When a Ga atom (bonded to 4 O; 3.62 Å from the defect) at an O vacancy holding two H (charge 0; as two H on metals; the missing O was bonded to 2 In and 1 Ga; nearest metals Ga at 1.8 Å, In at 2.3 Å, Zn at 2.8 Å, In at 2.9 Å and Zn at 3.5 Å) in InGaZnO$_{4}$ (amorphous, quench rate = 270 K/ps) is calculated with LAK on r²SCAN geometries (remark: such values missed their lab check; a learned potential made the glass; includes a lasting rearrangement of the glass; the sign means little, as η is near 1), the nuclear quadrupole coupling constant C_Q of ⁷¹Ga is 8.5 MHz.